Calculated properties

formula; symmetry; method; net magnetic moment μ [μB per atom]
monoclinic Eu₂F₅; C2/c; r2SCAN; 1.86
monoclinic MnRa₂Br₆; P2₁/c; r²SCAN+U+rVV10; 0.00
tetragonal UCaNa₂S₄; I4̄m2; r2SCAN; 0.00
orthorhombic CuBa₃Sb₂O₉; Cmc2₁; r2SCAN; 0.00
tetragonal PtAc₂CsO₅; P4/mbm; r2SCAN; 0.00
orthorhombic PdLa₃Ge₂; Pnma; r2SCAN; 0.16
tetragonal Mn₃Cr₄; I4/mmm; r2SCAN; 0.00
rhombohedral NpTlNa₂Cl₆; R3; r²SCAN+rVV10; 0.40
cubic RuCoZrSc; F4̄3m; r2SCAN; 0.00
Sc3Co2Al; P4/mmm; r2SCAN; 0.00
Yb2Fe3Si5; P4/mnc; r2SCAN; 0.07
cubic VTa₃Sr₄O₁₂; Im3̄m; r²SCAN+U; 0.10
monoclinic OsCa₃O₆; P2₁/c; r2SCAN; 0.00
tetragonal Ni₃Fe₄; I4/mmm; r2SCAN; 1.97
AgI2Cl4; Imm2; r²SCAN+rVV10; 0.02
Ba2AgIn3; Cm; r2SCAN; 0.06